Al2Si2O7 (C2/c), temperature: 300 by Boltzmann equation in PET-MAD, on a structure that the potential relaxed and DFT didn't -> wave-like tunneling fraction of κ_L at 300 K from the Boltzmann transport equation with a machine learning potential 3.19 %, Γ_4ph/Γ_total of heat-carrying modes (300 K, BTE, ML potential) 6.0 %, cutoff MFP giving half of the total lattice thermal conductivity at 300 K by the BTE with a machine-learned force field 87.0 nm, a-axis lattice thermal conductivity at 300 K (BTE, machine-learned potential) 17.48 W/(m K), MLIP-based phonon thermal conductivity in the b direction at 300 K from Boltzmann transport theory 17.48 W/(m K), MLIP-based BTE lattice thermal conductivity along c at 300 K 16.20 W/(m K)
GaGeSe (R-3m) by r2SCAN+rVV10 -> average volume per atom 24.1 Å³ per atom
Ba3Ir (P63/mcm), (21-31) slab by r2SCAN -> E_surf 0.33 J/m2
LaRuSi2 (P21/m) by r2SCAN -> average volume per atom 19.1 Å³ per atom
maslovite (BiPtTe) by r2SCAN -> average volume per atom 25.3 Å³ per atom
Tl2HgSnS4 (I-42m), (310) slab by r2SCAN+rVV10 (remark: perhaps lowered by a distortion) -> E_surf 0.38 J/m2
ThSb2 (P4/nmm) by phonons alone in r2SCAN, at 300 K -> electron MFP at 300 K from r²SCAN 10.5 nm
ilmenite-type ZnTiO3 (R-3) by HSE06 -> ΔE_f -2.53 eV/atom; vs experiment: formation enthalpy -309.1 kcal/mol, or -2.681 eV/atom (298 K)
ThHfN2 (R-3m) by r2SCAN -> shear modulus 144 GPa, Young's modulus 353 GPa
Y3GaO6 (Cmc21) by r2SCAN -> largest eigenvalue of κ_lat (r2SCAN, phonon BTE, T = 600 K) 3.71 W/(m K)
MnTi2O6 (C2/m) by r2SCAN+U -> bulk modulus B 221 GPa
Ca3CdO4 (Imm2) by r2SCAN -> κ_ph,a (300 K, r2SCAN BTE) 11.53 W/(m K), κ_lat,b (300 K, BTE, r2SCAN) 18.53 W/(m K), c-axis lattice thermal conductivity at 300 K from the Boltzmann transport equation with r2SCAN 8.79 W/(m K), thermal-conductivity-weighted median phonon mean free path at 300 K from r2SCAN BTE calculations 85.2 nm, κ_L (avg., isotopically pure, 300 K, r2SCAN-BTE) 13.15 W/(m K), Γ_4ph/Γ_total of heat-carrying phonons (r2SCAN, 300 K) 8.85 %
Sc3CuGa3 (C2/m) by r2SCAN -> bulk resistivity at room temperature 62.5 μΩ cm
L21 Rh2MnPb by r2SCAN -> maximum local magnetic moment 4.08 Bohr magnetons, μ_0M 0.91 T, abs(P(E_F)) 59 %, ferromagnetic stabilization energy relative to the lowest competing magnetic order 119 meV per magnetic atom; vs experiment: saturation moment per atom 1.03 μB (L2_1)
L21 Ru2VGa by r2SCAN -> magnetic moment 0.00 μB/atom
YMg2O3 (Immm) by r2SCAN -> average volume per atom 11.3 Å³ per atom
CaRuO4 (Pbcn), gap: own, wavelength: 248, period: 100, width: 30, height: 150 by r2SCAN, with independent particles -> film n at 248 nm 2.15, film extinction coefficient at 248 nm 0.91
RbCO (I4/mmm) by r2SCAN -> calculated density 3.36 g/cm3, energy above the convex hull of competing phases 353 meV per atom
RhZn4 (I4/m), (121) slab by r2SCAN -> work function 4.64 eV
Cu2HgSnSe2S2 (C2), (110) slab by r2SCAN -> E_surf 0.40 J/m2
B2 MnNi, (111) slab by r2SCAN -> work function 4.01 eV
Ba2MnS3 (Pnma) by r2SCAN+rVV10 -> shear modulus 28 GPa, Young's modulus 70 GPa
BaAl2Se2S2 (Cccm) by a photodiode's simulation (drift-diffusion, with HSE06's gap and AMSET on r2SCAN's bands) -> PD bandwidth 3.16 GHz, η × f_3dB 3.16 GHz, saturation photocurrent density 269.1 A/cm², quantum efficiency η at λ = 213 nm 100 %
LaSe2 (Immm) by r2SCAN+rVV10 -> average volume per atom 29.2 Å³ per atom
MoCr4 (I4/m) by r2SCAN -> principal plasma energy ratio ħω_p,mid/ħω_p,max 0.86, fraction of incident solar radiation absorbed by a flat surface 45 %, visible light transmission (VLT) at 200 nm film thickness 0.00 %, −Re(ε)/Im(ε) at a wavelength of 555 nm 0.00, R(555 nm) 58 %, absolute reflectance anisotropy between polarizations at 555 nm 2 points
ordered Mg0.5Hg0.5S (P-4m2) by r2SCAN+rVV10 -> average volume per atom 23.9 Å³ per atom
Ca2Co(SO3)3 (P-1) by r2SCAN+U (remark: without scattering by spins) -> κ_ph,a (300 K, r2SCAN+U BTE) 2.06 W/(m K), r2SCAN+U phonon thermal conductivity in the b direction at 300 K from the Boltzmann transport equation 1.62 W/(m K), κ_L along c at 300 K (r2SCAN+U, phonon BTE) 2.11 W/(m K), largest eigenvalue of κ_lat (r2SCAN+U, phonon BTE, T = 300 K) 2.19 W/(m K), directionally averaged isotopically pure lattice thermal conductivity κ_lat at 300 K from the Boltzmann transport equation with r²SCAN+U 1.95 W/(m K)
Ca2Pd2Bi (Immm) by r2SCAN -> shear modulus 21 GPa, Young's modulus 57 GPa
Sc3Hf4N8 (C2/m) by r2SCAN -> magnetic moment 0.00 μB/atom
Ba3Au4Sn4 (Immm) by PBEsol -> calculated density 8.88 g/cm3, energy above the convex hull of competing phases 34 meV per atom, density of states at the Fermi level 0.51 per eV per atom
Pt2AuZn4 (R-3m) by r2SCAN -> √⟨v_F²⟩ 8.90 10⁵ m/s, ħω_p,a 6.88 eV, plasma frequency along the b axis 6.88 eV, Drude plasma frequency for E ∥ c 5.79 eV
K2MgO2 (Ibam), (231) surface by r2SCAN -> E_surf 0.60 J/m2